{"formula": "RuAl3", "sg": "P63/mmc", "xc": "r²SCAN", "magnetization M [μB per atom]": 0.00}
{"formula": "HfOsSi", "sg": "P-62m", "xc": "r²SCAN", "magnetization M [μB per atom]": 0.00}
{"formula": "ErNi2As2", "sg": "I4/mmm", "xc": "r²SCAN", "remark": "4f moments left out", "magnetization M [μB per atom]": 0.00}
{"formula": "Ni5Al", "sg": "P2/m", "xc": "PBE", "magnetization M [μB per atom]": 0.33}
{"formula": "La2TeI2", "sg": "R-3m", "xc": "rev-vdW-DF2", "magnetization M [μB per atom]": 0.00}
{"formula": "Rh3CdB", "sg": "Pm-3m", "xc": "PBE", "magnetization M [μB per atom]": 0.00}
{"formula": "CsYCu2P2", "sg": "P-3m1", "xc": "BEEF-vdW", "magnetization M [μB per atom]": 0.00}
{"formula": "chalcopyrite CuBTe2", "xc": "HSE06", "magnetization M [μB per atom]": 0.00}
{"formula": "K4In2O3", "sg": "C2/m", "xc": "optB86b-vdW", "magnetization M [μB per atom]": 0.00}
{"formula": "Rh3Zn2Ge", "sg": "P-3m1", "xc": "r²SCAN", "magnetization M [μB per atom]": 0.00}
{"formula": "ScW2B6", "sg": "P6/mmm", "xc": "r²SCAN", "magnetization M [μB per atom]": 0.00}
{"formula": "EuCu4As2", "sg": "R-3m", "xc": "r²SCAN", "magnetization M [μB per atom]": 0.98}